DFT results

We ran DFT-PBEsol on ThY (P4/mmm, no. 123) and found that its logarithmic average phonon frequency ω_log is 9.6 meV, its London magnetic penetration depth of the defect-free crystal is 49 nm, its clean-limit coherence length is 147 nm, its superconducting gap variation over the Fermi surface is 47 % and its product λ⟨ω²⟩ of EPC constant and mean square phonon frequency is 82 meV².
When B2CCaRh2 (I4/mmm, no. 139) is calculated with a learned potential, which relaxed it where DFT didn't, the MLIP equilibrium volume V0 is 12.30 Å³/atom, the ML-potential formation energy at its own relaxed geometry is -0.385 eV/atom and the energy above the convex hull after relaxation with a machine-learned potential alone is 145 meV/atom.